When the neutral point defect V_{O} (next to 2 Nb and 1 W) in monoclinic NbW2HfO8 [P2/m] (24-atom host supercell) is calculated with WC, the density of states within about 0.4 eV of the Fermi level is 0.357 states/eV per atom. When S substituting for P (site 3 of 6) in Ga2AlP3 [P3m1] (16.7% S) is calculated with PBE (remark: doubtful), the computed widest gap near the Fermi level is 0.598 eV. When the (010) facet of monoclinic Zr2HfN3 [C2/m] (9.6 Å thick film) is calculated with optB88-vdW, the density of states within about 0.2 eV of the Fermi level is 0.367 states/eV per atom. We ran PBE+D3(BJ) on monoclinic Sn4S5Te3 [Pm] and found that its density is 5.486 g/cm³, its mean distance to the nearest neighbour is 2.691 Å, its lattice constant a is 6.593 Å, its lattice constant b is 3.791 Å, its lattice constant c is 12.33 Å and its β of the conventional cell is 90.22 °.